First-principles data

With PBEsol, we obtain for AlZn3Mg2 (R-3m) a density of electronic states g(E) within roughly 0.4 eV on either side of the Fermi level of 0.324 states/eV per atom.
With MS0, we obtain for Ge5Sb3 (Pm-3m) a density of electronic states g(E) within roughly 0.4 eV on either side of the Fermi level of 0.473 states/eV per atom.
Calculations on YTaAs (I4/mmm) with BEEF-vdW (remark: doubtful) yield a density of electronic states g(E) within roughly 0.4 eV on either side of the Fermi level of 0.611 states/eV per atom.
With r2SCAN-L, we obtain for GaCuLa (Imm2) a density of electronic states g(E) within roughly 0.4 eV on either side of the Fermi level of 0.593 states/eV per atom.
With LDA, we obtain for Cu2ZnBa (C2/m) (remark: doubtful) a density of electronic states g(E) within roughly 0.4 eV on either side of the Fermi level of 0.501 states/eV per atom.
With r²SCAN, we obtain for InMg2Rh3 (P-3m1) a density of electronic states g(E) within roughly 0.4 eV on either side of the Fermi level of 0.446 states/eV per atom and an excess enthalpy over a mechanical mixture of Pm-3m RhIn and Pm-3m RhMg of -78.28 meV per atom.
With LDA, we obtain for Mn4Zn3GaPb4 (Amm2) (remark: not the ground state) a density of electronic states g(E) within roughly 0.4 eV on either side of the Fermi level of 0.642 states/eV per atom, a spin polarization around the Fermi energy of -36.30 % and a largest single-site spin moment (m_max) of 3.733 Bohr magnetons.
With HSE12s, we obtain for AlB2-type ZrB2 (P6/mmm) a density of electronic states g(E) within roughly 0.4 eV on either side of the Fermi level of 0.083 states/eV per atom.
With r²SCAN, we obtain for In6N3PAs2 (P31m) a density of electronic states g(E) within roughly 0.4 eV on either side of the Fermi level of 0.126 states/eV per atom.
With PBEsol, we obtain for CuRhAl2 (P4/mmm) a density of electronic states g(E) within roughly 0.4 eV on either side of the Fermi level of 0.362 states/eV per atom and an ω_max(Γ) of the simulation cell of 345.7 1/cm.
Calculations on ordered Mg0.5Zn0.5Zr2 (P4/mmm) with r²SCAN (remark: doubtful: it relaxed to a cell whose proportions differ from the given one's by over 8%) yield a density of electronic states g(E) within roughly 0.4 eV on either side of the Fermi level of 0.840 states/eV per atom.
With rSCAN, we obtain for Y4Cu2LiAgC2 (I4/mmm) a density of electronic states g(E) within roughly 0.4 eV on either side of the Fermi level of 0.680 states/eV per atom.